Crystal	Symmetry	System	Functional	Bulk modulus [GPa]
ReMn2Ga	Fm-3m, #225	-	r2SCAN meta-GGA	282
AgBa2Fe2N3	Cc, #9	-	MACE-MPA-0 (machine-learned potential)	58
TaCoNiGa	F-43m	on the lattice of TaCoNiAl	DFT (PBEsol)	218
Sc4Bi3S	Cmmm, #65	-	SevenNet-l3i5 (machine-learned potential)	77